First-principles data

With PBEsol, we obtain for YSb (Immm) a cell parameter a of 4.326 Å, a unit-cell edge length b of 4.328 Å, a unit-cell parameter c of 6.118 Å, a D_calc of 6.108 g/cm3, an average nearest-neighbor distance ⟨dNN⟩ of 3.059 Å and an average distance from Sb to its 6 nearest neighbors of 3.059 Å. Measurements on YSb (Fm-3m) find a density of 5.97 g/cm³ (298 K).
Calculations on a Si_P center (site 3 of 3) in monoclinic ordered In0.6Ga0.4P0.6As0.4 (Cm, #8) (1 in 9) with PBE yield a cell parameter a of 13.80 Å, a unit-cell edge length b of 4.135 Å, a unit-cell parameter c of 10.20 Å, a mean dopant-site bond length (CN = 4) of 2.522 Å and a relative change in volume per atom of 0.396 %.
With PBEsol, we obtain for W substituting for Zr in A15 Zr3Sn (Pm-3n) (1 in 24) a cell parameter a of 5.547 Å, a mean dopant-site bond length (CN = 14) of 3.174 Å and a relative change in volume per atom of -1.109 %.
Calculations on rock-salt PbSe (Fm-3m) with r2SCAN yield a cell parameter a of 6.182 Å. In the lab, it shows a = 6.13 Å (cubic).